At the r²SCAN level, amorphous Si0.59La0.35B0.06O1.795 (remark: a learned potential made the glass) shows a static dielectric constant of 10.7.